{"compound": "Cl occupying the oxygen site in a-Ga2O3", "system": "averaged over sites", "method": "HISS", "remark": "a learned potential made the glass; not checked against measurements", "energy change on filling the oxygen vacancy from ½Cl2 (charge 0 before and +1 after, Fermi level at the conduction band edge, negative if favourable) [eV]": -0.25}
{"compound": "amorphous gallium zinc oxide (5:1 Ga:Zn) with one O replaced by F", "system": "mean value from 6 sites with 3 Ga surrounding the replaced O", "method": "HSE06", "remark": "a learned potential made the glass; not checked against measurements; the sites that gave a value needn't be typical", "energy change on filling the oxygen vacancy from ½F2 (charge 0 before and +1 after, Fermi level at the conduction band edge, negative if favourable) [eV]": -3.66, "energy change on filling the oxygen vacancy from ½F2 (charge +2 before and +1 after, Fermi level at the conduction band edge, negative if favourable) [eV]": -5.15}
{"compound": "O-site Cl dopant in a-InGaZnO4 (270 K/ps quench)", "system": "O site with Ga–O = 1.84 Å, Zn–O = 2.05, 2.18 Å and In–O = 2.14 Å before defect formation", "method": "DD-PBE0", "remark": "a learned potential made the glass; not checked against measurements; one site in one model; includes a lasting rearrangement of the glass", "energy change on filling the oxygen vacancy from ½Cl2 (charge 0 before and +1 after, Fermi level at the conduction band edge, negative if favourable) [eV]": -1.47, "energy change on filling the oxygen vacancy from ½Cl2 (charge +2 before and +1 after, Fermi level at the conduction band edge, negative if favourable) [eV]": -3.44}
{"compound": "N on O's site in amorphous In-Ga-Zn oxide (In:Ga:Zn = 1:1:2)", "system": "at an O site originally bonded to Zn at 1.98 Å, In at 2.11 Å, Zn at 2.13 Å, In at 2.21 Å", "method": "HSE06", "remark": "a learned potential made the glass; not checked against measurements, and a related check on crystals missed; one site in one model", "energy change on filling the oxygen vacancy from ½N2 (charge +2 before and -1 after, Fermi level at the conduction band edge, negative if favourable) [eV]": -0.21}
{"compound": "N on O's site in amorphous Ga-Zn oxide (Ga:Zn = 1:5)", "system": "at an O site originally bonded to Zn at 1.93 Å, Zn at 1.95 Å, Zn at 1.95 Å, Zn at 2.02 Å", "method": "HISS", "remark": "a learned potential made the glass; not checked against measurements, and a related check on crystals missed; one site in one model", "energy change on filling the oxygen vacancy from ½N2 (charge +2 before and -1 after, Fermi level at the conduction band edge, negative if favourable) [eV]": -3.31}